Calculated properties

Crystal	Space group	Case	Functional	Remark	Result
ScOBiS2	P4/nmm	-	PBE+D3(BJ)	-	hole mass (harmonic mean over directions) 0.189 m_e
Al2GaN3	Cm	-	DFT (PBEsol)	-	hole mass (harmonic mean over directions) 0.657 m_e
Ga3Al3As5Sb	Cm	+2% biaxial strain in the (001) plane	DFT (r2SCAN)	-	hole mass (harmonic mean over directions) 0.176 m_e; energy relative to the unstrained cell 9.050 meV/atom; mean in-plane stress, positive in tension 2.987 GPa
LiI	P63mc	-2.25% biaxial strain in the (0001) plane, other dimensions held	GLLB-SC	-	hole mass (harmonic mean over directions) 0.984 m_e
Be3Cd3SSe5	P3m1	(0001) biaxial strain, ε = -4.5%	DFT (PBE)	-	hole mass (harmonic mean over directions) 0.306 m_e; energy relative to the unstrained cell 30.69 meV/atom; mean in-plane stress, positive in tension -5.191 GPa
ZrSnSi2O8	I-4m2	-	mBJ	-	hole mass (harmonic mean over directions) 2.801 m_e
zircon-type ZrSiO4	-	-	DFT (PBEsol)	-	hole mass (harmonic mean over directions) 2.369 m_e
YGa2N3 (yttrium gallium nitride)	Immm	-	rev-vdW-DF2	doubtful	hole mass (harmonic mean over directions) 0.644 m_e
ZrCaO2I2	P4mm	under 1 GPa	DFT (PBEsol)	doubtful	hole mass (harmonic mean over directions) 0.674 m_e
GaVO4 (gallium vanadium oxide)	Cmmm	cell parameters taken from AlVO4	LAK	-	hole mass (harmonic mean over directions) 1.659 m_e
KScHf2O6 (potassium scandium hafnium oxide)	Amm2	-	DFT (PBE)	-	hole mass (harmonic mean over directions) 1.825 m_e
Lu4Y2O9 (lutetium yttrium oxide)	R3	-	DFT (r2SCAN)	-	hole mass (harmonic mean over directions) 0.960 m_e
AlAgSSe	Cc	-	DFT (r2SCAN)	-	hole mass (harmonic mean over directions) 0.610 m_e
InAlO3 (indium aluminum oxide)	R3c	(0001) biaxial strain, ε = +0.5%	DFT (PBE)	doubtful	hole mass (harmonic mean over directions) 2.898 m_e
Pb2ZrSnO6 (lead zirconium tin oxide)	P4/mmm	-	PW91	doubtful	hole mass (harmonic mean over directions) 1.618 m_e
pyrite-type SnO2	Pa-3	(111) biaxial strain, ε = +2%	DFT (PBE)	doubtful	hole mass (harmonic mean over directions) 2.841 m_e
AgCuCl2 (silver copper chloride)	P3m1	(0001) biaxial strain, ε = +2.4%	DFT (LDA)	-	hole mass (harmonic mean over directions) 0.616 m_e; energy relative to the unstrained cell 2.254 meV/atom; mean in-plane stress, positive in tension 0.841 GPa
ZrHfSi2O8	I-4m2	-	DFT (PBE)	doubtful	hole mass (harmonic mean over directions) 2.371 m_e
La2AlTaO7	Cmmm	-	DFT (r2SCAN)	-	hole mass (harmonic mean over directions) 1.410 m_e
rorisite (CaFCl)	P4/nmm	-	revPBE	doubtful	hole mass (harmonic mean over directions) 6.603 m_e
Sn2InTaO6 (tin indium tantalum oxide)	P4/mmm	-	DFT (PBEsol)	doubtful	hole mass (harmonic mean over directions) 0.769 m_e
Mg4GeSiO8	P3m1	+1.6% [0001] uniaxial strain, lateral dimensions fixed	WC	-	hole mass (harmonic mean over directions) 3.926 m_e
Zn7HgSe4S4	Pm	(001) biaxial strain, ε = +1%	DFT (PBEsol)	-	hole mass (harmonic mean over directions) 0.324 m_e
Ga4N3F3	C2	-	DFT (PBE)	-	hole mass (harmonic mean over directions) 1.218 m_e
GeSi2O6	C2	-	GLLB-SC	doubtful	hole mass (harmonic mean over directions) 4.076 m_e
SnSi3O8	C2/m	+1% biaxial strain in the (100) plane, other dimensions held	WC	-	hole mass (harmonic mean over directions) 1.365 m_e; energy relative to the unstrained cell 3.563 meV/atom; mean in-plane stress, positive in tension 6.242 GPa
arsenopyrite-type RuSbS	-	+1.5% [010] uniaxial strain, lateral dimensions fixed	DFT (PBEsol)	-	hole mass (harmonic mean over directions) 0.610 m_e; energy relative to the unstrained cell 3.906 meV/atom; uniaxial stress, positive in tension 4.709 GPa
ZrSnO4 (zirconium tin oxide)	C2	(001) biaxial strain, ε = +0.5%	DFT (LDA)	doubtful	hole mass (harmonic mean over directions) 4.241 m_e
In3AlN4 (indium aluminum nitride)	Pm	-	PBE+D3	-	hole mass (harmonic mean over directions) 0.210 m_e
Na2Zn2CSe	P4mm	-1.2% uniaxial strain along [001]	RPBE+D3	-	hole mass (harmonic mean over directions) 0.807 m_e
BeCdSSe	Pmm2	-	DFT (LDA)	-	hole mass (harmonic mean over directions) 0.326 m_e
GaAl2P3 (gallium aluminum phosphide)	I-4m2	(100) biaxial strain, ε = -2%	DFT (LDA)	-	hole mass (harmonic mean over directions) 0.312 m_e; energy relative to the unstrained cell 9.389 meV/atom; mean in-plane stress, positive in tension -3.756 GPa